DFT results

MACE-MPA-0+D3(BJ) (machine-learned potential) run on Sr2LaInTe4 (P2/m), neutral La-on-Sr antisite (site 1 of 2), 32-atom cell, from the pure elements finished: formation energy = 0.10 eV
hybrid DFT (HSE06) run on InGa6Sb7 (#1), neutral Ga vacancy (site 4 of 6), 28-atom cell finished: calculated widest gap near the Fermi level = 0.467 eV, calculated gap between filled and empty levels = 0.000 eV
N12-SX run on ScPS4, neutral S vacancy (site 4 of 4) in a sheet, 36-atom cell finished: calculated widest gap near the Fermi level = 2.622 eV, calculated gap between filled and empty levels = 2.622 eV
vdW-DF-C09 run on Ag3TeSe3Br (#160), substitutional Sb on the Se site, 1 in 12 finished: calculated gap between filled and empty levels = 0.184 eV
DFT-PBEsol run on Ti4Si2CN (#164), substitutional Ga on the Si site, 1 in 8 finished: density of states within about 0.4 eV of the Fermi level = 0.407 states/eV per atom
DFT-PBEsol run on TiNbGaC (P63mc), Al substituting for Ga, 12.5% Al finished: density of states within about 0.4 eV of the Fermi level = 0.337 states/eV per atom
DFT (r2SCAN) run on YAg2In, film with its surfaces parallel to the (110) planes, about 10 Å thick finished: density of states within about 0.2 eV of the Fermi level = 0.554 states/eV per atom
DFT (r2SCAN) run on cubic inverse perovskite Ca3GeO, substitutional Ti on the Ca site, 1 in 24 finished: net spin moment of the cell = 2 μB, largest spin moment on one atom = 1.400 μB
DFT (r2SCAN) run on AuCu6Ga (#187), neutral Cu vacancy (site 1 of 2), 24-atom cell finished: density of states within about 0.4 eV of the Fermi level = 0.281 states/eV per atom
hybrid DFT (HSE06) run on double perovskite Ca2ScOsO6 (remark: not the ground state) finished: formation energy = -2.61 eV/atom
DFT-PBEsol run on Tl2MnSnCl6 (#148) (remark: not the ground state) finished: hole mass (harmonic mean over directions) = 0.479 m_e, shear modulus (Hill average) = 7.05 GPa, Young's modulus (Hill average) = 19.52 GPa, elastic constant C11 = 45.25 GPa, elastic constant C12 = 30.11 GPa, elastic constant C13 = 20.89 GPa
DFT (r2SCAN) run on NaLi2Lu3Rh3Sb3 (#44) finished: formation energy = -0.81 eV/atom